r2SCAN run on MgPt7 (Fm-3m, #225), (111) face finished: surface formation energy = 1.63 J/m2
r2SCAN+rVV10 run on Ca4GaSi3 (Pmm2, #25) finished: volume = 24.1 Å³ per atom
Boltzmann equation in r2SCAN run on KPb (I41/acd, #142) finished: Wigner coherence term as a fraction of the total lattice thermal conductivity at room temperature (r2SCAN, Boltzmann transport) = 33.39 %, κ_ph anisotropy ratio (max/min, 300 K, r2SCAN-BTE) = 1.02, smallest principal value of the lattice thermal conductivity tensor at room temperature from the Boltzmann transport equation with r²SCAN = 0.33 W m-1 K-1, mean relative phonon linewidth at room temperature (BTE, r2SCAN) = 5.66 %, average lattice thermal conductivity at room temperature from the Boltzmann transport equation with r2SCAN = 0.34 W m-1 K-1
HSE06+D3 run on AgIn2AsTe2 (Cc, #9) finished: calculated band-gap energy = 0.76 eV